First-principles data

With PBE0-D3(BJ), we obtain for the gas-phase reaction Ni(dmap)2 → Ni(dmap) + dmap (dmap: 1-dimethylamino-2-propoxo) (remark: a ground state's spin is unsure) a r(Ni-O), leaving ligand, reactant geometry of 1.834 Å, a r(Ni-N), leaving ligand, reactant geometry of 1.952 Å, an overall Wiberg-Mayer bond order between the leaving ligand and the rest of the complex of 0.80, a total Bader charge of the departing ligand in the reactant complex of -0.50 e and an electronic dissociation energy to unrelaxed fragments of 480 kJ/mol.